DFT results

At the PBEsol with spin-orbit coupling level, a Ga₂O₃ monolayer (α-In₂Se₃ prototype) (relaxed from a polar start, fourfold metal below and sixfold above) (remark: not checked against measurements) shows a computed band-gap energy of 1.5 eV.
According to rev-vdW-DF2//r2SCAN+rVV10, the removal of one surface atom as SrBr2(g) on tetragonal SrTiO₃(001) with SrO termination, initially bare, after exchange of 0.8 O/nm², each for 2 Br (1.21 nm² cell) (remark: not checked against measurements; an upper bound) has a removal energy of the most easily removed site found, with surface species providing any ligands of 5.68 eV.
At the r2SCAN+rVV10 level, a ferroelectric o-phase (Pca21) Hf₀.₅Zr₀.₅O₂ (001) layer between two grounded Ti-terminated TiN (111) contacts (8 cation planes thick, ordered alloy, rock-salt TiN strained to fit the film, abrupt single-domain model, polarization counted from cubic fluorite, with La in place of all the outermost cations and 1/2 O removed for each outermost cation at its top interface, polarized toward the top interface, at the interface that the polarization points away from) (remark: not checked against measurements) shows a 2D density of Hf(film)···Ti(electrode) close contacts of 13.9 per nm², a d_min(Hf_film–Ti_electrode) of 2.94 Å and an average Hf(film)–Ti(electrode) bond length of 3.46 Å.
At the HISS level, substitutional Cl at the O site in a-InGaZnO with In:Ga:Zn = 1:3:2 (mean over sites) (remark: a learned potential made the glass; not checked against measurements; a lower hop is often missed; one hop doesn't show how mobile it is) shows a minimum single-hop activation energy for Cl migration, q = +1 of 1.53 eV.
At the HSE06 on r2SCAN geometries level, an O atom (neighbours In at 2.06 Å (which has 6 O), In at 2.07 Å (6 O), In at 2.08 Å (6 O); 3.86 Å from the defect) at an O vacancy holding one H (charge -1; as H on metal; the missing O was bonded to 1 In and 3 Zn; nearest metals Zn at 1.9 Å, Zn at 2.1 Å, Zn at 2.1 Å, In at 2.2 Å and Zn at 3.1 Å) in amorphous In-Zn-O with In:Zn = 1:3 (remark: such values missed their lab check; a learned potential made the glass; it may ionize in a larger cell; metals trap two of the electrons, and in HSE06 such forms are almost never as stable as charge +1) shows a C_Q(¹⁷O) of 4.71 MHz and a quadrupolar asymmetry of 0.80.
According to rev-vdW-DF2, the reaction Si2H6* → 2 SiH3* on Ru(0001) precovered with 2.5 acac per nm² (1.59 nm² cell, acac: acetylacetonate) has a length of the breaking Si-Si bond at the TS of 3.50 Å, a modulus of the imaginary harmonic frequency of the transition structure on a rigid slab of 144 cm^-1, a net Bader charge of the adsorbate at the transition state of 0.38 e and a ZPE correction to Ea,fwd of -0.05 eV.
According to HSE06, Zn_Hf near the a-HfO₂/a-InGa₃Zn₂O₈ interface (2.5 Å into the amorphous HfO2 from interface 2, at a site bonded to 6 O) (remark: one site in one model; includes a wider rearrangement of the stack; involves a charge at which the stack's own anions bond to each other; not converged with the cell's size; this method missed its lab check; includes rebonding) has a mass-weighted structural difference between the equilibrium geometries in charge states 0 and -2 of 21.1 amu^½ Å.
At the r²SCAN level, RuSi (ruthenium monosilicide) in No. 221 (in shear on (123) along [11-1], other stresses relaxed) (remark: this method missed its lab check; in r2SCAN an instability sets in before the peak) shows an ideal shear strength τ_max (first peak of true stress vs. strain) of 19.5 GPa and a normalized ideal shear strength τ_max/G of 0.152.
According to ωB97M-V/SMD//B3LYP-D4, the first transition state in the aqueous cleavage of the Si-H bond of SiH(OH)2-H by HF (3 further explicit waters, etchant at 1 mol/L, associative path; at this point: Si-F forms and 2 H transfers) has a Wiberg bond order (WBO) of the silicon–hydrogen bond to the leaving group of 0.85, an intrinsic atomic orbital (IAO) charge on the Si center of 1.39 e, an IAO-derived partial atomic charge on the H being displaced of -0.24 e and a Wiberg bond index (WBI) for the incipient Si–F bond of 0.34.
According to r²SCAN, a substitutional Ca impurity at the Si site in TaSi₂ (tantalum disilicide) in No. 180 (remark: not checked against measurements) has a heat of solution of calcium (references: bulk Ca and bulk Si) of 3.58 eV.
At the LAK on r2SCAN geometries level, β-Ga2O3 (C2/m) with Se on 4.17% of the Ga sites (1.6×10²¹ cm⁻³) (periodic array of neutral dopants, site beside 4 O, at the undoped r2SCAN lattice, site symmetry m, no spin-orbit coupling) (remark: not checked against measurements; another form is close in energy, and other methods may prefer it; one dopant per cell can't show mixed charge states) shows a free carriers per dopant in the host bands of 0.00.
At the r2SCAN ΔSCF on r2SCAN+rVV10 geometries level, a Mo atom (bonded to 2 O and 2 Cl, and to 2 O of the surface) of intact adsorbed MoO2Cl2 on hydroxylated m-HfO₂(1̄11) with 2.3 terminal OH, 2.3 bridging OH and 2.3 H₂O per nm² (coverage 0.76 per nm²) (remark: not checked against measurements; a bond of the surface opens; less sure, as electrons probably drifted into a level that the hole pulls down; less sure for a transition metal in a compound) shows a binding-energy shift ΔEB of the Mo 3d5/2 level from that of Mo bound to 2 O and 2 Cl in gaseous MoO₂Cl₂ of -2.08 eV and a final-state contribution to the Mo 3d5/2 core-level shift relative to Mo bonded to 2 O and 2 Cl in gas-phase MoO₂Cl₂ of -1.91 eV.
At the r2SCAN on HSE06 geometries level, a substitutional La impurity at the Hf site paired with an O monovacancy in HfZrO₄ (HZO) in No. 7 (polar orthorhombic phase, Hf and Zr in alternate (001) planes, charge -2, spin 1/2, on the O site with 2 Hf and 1 Zr at a mean 2.11 Å, about C1 symmetry, nucleus: Zr with 6 O at 2.05 to 2.38 Å, 5.06 Å from the atom with the most spin) (remark: not checked against measurements) shows a quadrupole interaction constant eQV_zz/h for zirconium-91 of -39.1 MHz.
According to PBEsol, polar orthorhombic (Pca21) ZrO₂ with N on 3.12% of the anion sites and F on 3.12% of the anion sites (stress-free, Zr32O60N2F2 cell, uniform polarization reversal with oxygen crossing the cation planes, through Pbcm) (remark: not checked against measurements) has a polarization reversal barrier of 136.3 meV per formula unit, a relative energy of the reversed state (initial state = 0, dopants not redistributed) of 8.2 meV per formula unit and a Ps along c (ΔP/2) of 64.7 μC/cm2.
According to ωB97M-V//r2SCAN+rVV10, aniline adsorbed on zinc-blende ZnS(110), with one H2S for each top Zn, a third of them split into SH and H (coverage 0.82 per nm², reacted: its N on 1 Zn, H2S came loose from the slab, and in the surface 1 S-Zn bond opened) (remark: not checked against measurements; other products may be lower) has a reactive adsorption energy from the gas (negative if exothermic) of -1.06 eV.
At the r2SCAN molecular dynamics level, the recoil ejection of NH2 from the surface of H/TiN(100) at a coverage of 5.6 atoms/nm² on the initially bare surface (kick along the outward normal to the group NH2 as a whole, which has 2 N-Ti bonds to the surface and whose N lies 0.71 Å below the highest atom, 0.71 nm² cell at 0 K, one trajectory after a recoil of 4.055 eV) shows a net restoring force F acting on the recoiling NH₂ at 8 fs of 2.62 eV/Å, a net restoring force F acting on the recoiling NH₂ at 16.95 fs of 2.46 eV/Å, a net restoring force F acting on the recoiling NH₂ at 30.45 fs of 1.59 eV/Å, a net restoring force F acting on the recoiling NH₂ at 48.45 fs of 0.49 eV/Å and a net restoring force F acting on the recoiling NH₂ at 70.95 fs of 0.16 eV/Å.
At the HSE06 level, a substitutional Be impurity at the Al site paired with a N monovacancy in AlN (aluminum nitride) (charge -1, spin 1/2, about Cs symmetry, nucleus: Al with 3 N at 1.92 to 1.96 Å, 2.98 Å from the atom with the most spin, mean of 2 alike) (remark: the sign means little, as η is near 1) shows a quadrupole coupling constant CQ(²⁷Al) of 5.10 MHz and a η_EFG of 0.94.
At the HSE06+D3(BJ) level, an O vacancy in the near-interface region of amorphous HfO₂ on a single WSe₂ layer (6.3 Å into the amorphous HfO2 from interface 1, at a site bonded to 3 Hf) (remark: one site in one model) shows a net spin polarization N↑ − N↓ in charge state +2 of 0.00 μ_B and a shortest Hf–Hf internuclear distance across the vacancy with defect charge q = +2 of 3.50 Å.
According to harmonic transition-state theory on RPBE//rev-vdW-DF2, the reaction Al(CH3)3* → Al(CH3)2* + CH3* on Al/Ni-terminated NiAl(110) precovered with 3.0 Me-amd per nm² (1.64 nm² cell, Me-amd: N,N'-dimethylacetamidinate) (remark: the saddle has no imaginary mode on a rigid slab; the reactant is unbound in this method, so this means little) has a log10 of the forward rate coefficient in s⁻¹ at 200 °C of -25.7, a log10 of the forward rate coefficient in s⁻¹ at 300 °C of -19.7 and a log10 of the forward rate coefficient in s⁻¹ at 400 °C of -15.5.
According to rev-vdW-DF2, an ordered monolayer of the alcohol C18H38O (R-OH → RO* + ½ H2, R = octadecyl) on clean Ta(110) (5.21 molecules per nm², 2 per cell) (remark: not checked against measurements) has a ΔE_rxn per molecule (vs uncoated surface + gas, negative if favourable) of -3.57 eV, a SAM formation energy per area vs the unfunctionalized surface and gas-phase precursor (favorable when negative) of -18.6 eV/nm² and a φ (uncoated substrate) of 5.07 eV.
At the DD-PBE0 on HSE06 geometries level, a vacancy of In next to interstitial H in zinc-blende InP in F-43m (charge -1, spin 1/2, about Cs symmetry, nucleus: P with 3 In at 2.51 to 2.53 Å, 4.04 Å from the atom with the most spin, mean of 2 alike) (remark: the isotropic part lacks core polarization) shows an isotropic hfcc a(³¹P) of 58.5 MHz and a dipolar ³¹P hyperfine coupling T (A∥ = A_iso + 2T) of 8.80 MHz.
At the rev-vdW-DF2 on r2SCAN+rVV10 geometries level, an individual F atom on an unsupported graphene layer without defects (remark: barely checked against measurements) shows a binding energy at the most stable site (relative to the free atom, positive if bound) of 1.89 eV and an adsorption energy referenced to ½ F₂, at the deepest site of -0.71 eV.
According to HSE06 on r2SCAN geometries, an O atom (bonded to 2 In, 1 Ga and 1 Zn; 3.00 Å from the defect) at interstitial H (charge -1; as H on metal; nearest metals Ga at 1.9 Å, In at 1.9 Å, Ga at 3.0 Å, Ga at 3.2 Å and Ga at 3.3 Å) in amorphous In-Ga-Zn oxide (In:Ga:Zn = 2:3:1) (remark: such values missed their lab check; a learned potential made the glass; usually not the lowest form at this charge) has a C_Q(¹⁷O) of -4.99 MHz.
According to r2SCAN on HSE06 geometries, a Se substitutional paired with a Zn substitutional in Si (silicon) (charge +1, spin 1/2, about Cs symmetry, nucleus: Si with 3 Si at 2.32 to 2.35 Å and 1 Zn at 2.40 Å, with the most spin, mean of 2 alike) (remark: probably depends on the cell's size; the isotropic part lacks core polarization) has a ²⁹Si isotropic hyperfine coupling constant of -45.1 MHz and a b(²⁹Si) (A∥ = a + 2b) of -16.0 MHz.